formula  symmetry  case  theory  remark  result
wurtzite AlN  P63mc  As on Al's site, charge 0, atom: N with 3 Al at 1.90 to 1.93 Å and 1 As at 1.94 Å, 1.9 Å from the defect  r2SCAN ΔSCF  such values missed their lab check  N 1s core-electron binding energy shift (ΔCEBE) relative to the pristine lattice 0.52 eV; N 1s initial-state CLS vs. defect-free bulk 0.99 eV; final-state contribution to the N 1s core-level shift relative to the perfect crystal -0.47 eV
Si<sub>4</sub>O<sub>5</sub>N<sub>2</sub>/Si(001) interface  -  N atom (bonded to 3 Si at 1.71 to 1.72 Å; 3.0 Å into the amorphous Si4O5N2 from the interface) in a stack  r2SCAN ΔSCF on HSE06 geometries  atoms' shifts narrowly missed their lab check; one small model of the interface  ΔE<sub>B</sub>(N 1s) referenced to the average line position inside the a-Si<sub>4</sub>O<sub>5</sub>N<sub>2</sub> layer -0.35 eV
bare α-Al2O3(0001)  -  N atom (in C8H24N4Ta; bonded to 2 C and Ta, and to Al of the surface; one of 2 alike) of reacted Ta(NMe2)5 (split into C8H24N4Ta (on Al and O) and C2H6N (on Al)), coverage 0.73 per nm²  HSE06 ΔSCF on r2SCAN+rVV10 geometries  not checked against measurements; other products may be lower  core-level N 1s binding-energy shift (relative to N bonded to 2 C and Ta in gaseous Ta(NMe2)5, the mean over its unlike such atoms) 1.51 eV
monoclinic ordered Hf<sub>0.5</sub>Zr<sub>0.5</sub>O<sub>2</sub>  Pc  N<sub>i</sub>, polar orthorhombic phase, Hf and Zr in alternate (001) planes, charge +1, atom: N with 2 O at 1.41 to 1.51 Å, 1 Zr at 2.10 Å and 1 Hf at 2.17 Å, part of the defect  HSE06 ΔSCF on r2SCAN geometries  such values missed their lab check  N 1s core-level binding energy shift relative to substitutional N on the O site in charge state -1 5.78 eV
amorphous SiO2 with 4.1 OH per nm²  -  N atom (in C8H25N4Sn; bonded to H, 2 C and Sn) of reacted Sn(NMe2)4 (turned into C8H25N4Sn (with H from the slab, on O)), coverage 0.69 per nm²  HSE06 ΔSCF on r2SCAN+rVV10 geometries  not checked against measurements; one small patch, and a learned potential made the glass; the surface is metastable, as it has a lower form; other products may be lower  N 1s XPS peak shift in binding energy, referenced to the N site bonded to 2 C and Sn in the gas-phase TDMASn precursor 2.49 eV
β-Si<sub>3</sub>N<sub>4</sub>(0001) termination carrying 6.0 NH<sub>2</sub> + 6.0 NH per nm²  -  N atom (in C5H15N2Si; bonded to 2 C and Si; one of 2 alike) of the adsorbed product of the step N-H* + SiMe2(NMe2)2 → N-SiMe(NMe2)2* + CH4, adsorbate coverage of 0.67 per nm²  PBEsol ΔSCF on r2SCAN+rVV10 geometries  not checked against measurements; the product may have lower forms  N 1s photoemission peak shift on the binding-energy scale, taking N coordinated to 2 C and one Si in vapor-phase SiMe2(NMe2)2 as zero -1.19 eV
Mo(110)-(2×1) with 0.5 ML of O in threefold hollow sites  -  N atom (in C2H6N; bonded to 2 C, and to 2 Mo of the surface) of reacted ZrCp(NMe2)3 (split into C9H17N2Zr (on Mo and O) and C2H6N (on Mo)), adsorbate coverage of 0.89 per nm²  RPBE ΔSCF on r2SCAN+rVV10 geometries  not checked against measurements; other products may be lower  N 1s CLS vs. N bonded to 2 C and Zr in gaseous tris(dimethylamido)cyclopentadienylzirconium(IV), aligned to the vacuum level by adding the adsorbate-free slab's work function 0.36 eV
Si(100)-(2×1), with one F on each dimer atom  -  N atom (in C5H5N; bonded to 2 C, and to Si of the surface) of reacted pyridine (inserted into a surface Si-Si bond), coverage 0.85 per nm²  HSE06 ΔSCF on r2SCAN+rVV10 geometries  not checked against measurements; other products may be lower  core-level N 1s binding-energy shift (relative to N bonded to 2 C in gaseous pyridine) 0.17 eV
4H-SiC  -  N<sub>i</sub>, 4H polytype, charge +1, on the C site with 4 Si at 1.88 to 1.90 Å, atom: N with 1 C at 1.33 Å and 2 Si at 1.73 to 1.77 Å, part of the defect  r2SCAN ΔSCF  such values missed their lab check; less sure, as charge may have moved towards the hole  N 1s core-level binding energy shift relative to substitutional N on the C site in charge state +1 -0.96 eV; N 1s XPS shift due to final-state effects (referenced to nitrogen substituting for carbon in the +1 charge state) 0.25 eV
Si3N4 on the polar faces of Al0.25Ga0.75N  -  N atom (bonded to 2 Si at 1.69 to 1.70 Å and 1 Ga at 1.92 Å; 1.1 Å into the amorphous Si3N4 from the interface at the metal face (0001) of Al0.25Ga0.75N) in a stack  PBEsol ΔSCF on HSE06 geometries  atoms' shifts narrowly missed their lab check; one small model of the interface; includes this model's interface dipole  ΔE<sub>B</sub>(N 1s) referenced to the average line position inside the Al<sub>0.25</sub>Ga<sub>0.75</sub>N -0.38 eV; initial-state N 1s CLS (vs. Al<sub>0.25</sub>Ga<sub>0.75</sub>N interior average) -0.87 eV; final-state term of ΔE<sub>B</sub>(N 1s) relative to the mean line in the Al<sub>0.25</sub>Ga<sub>0.75</sub>N interior 0.49 eV
amorphous HfO2 with 6.7 OH per nm²  -  N atom (bonded to 2 C and Hf, and to Hf of the surface) of intact adsorbed Hf(NMe2)4, coverage 0.84 per nm²  HSE06 ΔSCF on r2SCAN+rVV10 geometries  not checked against measurements; one small patch, and a learned potential made the glass; at best metastable, as a reacted form is lower; a bond of the surface opens  N 1s core-electron binding energy shift (ΔCEBE) relative to N coordinated by 2 C and one Hf in the free TDMAH molecule 0.01 eV
Si2N2O  Cmc21  F on O's site, charge +1, atom: N with 3 Si at 1.68 to 1.75 Å, 2.7 Å from the defect  HSE06 ΔSCF on r2SCAN geometries  such values missed their lab check  N 1s core-electron binding energy shift (ΔCEBE) relative to the pristine lattice 1.03 eV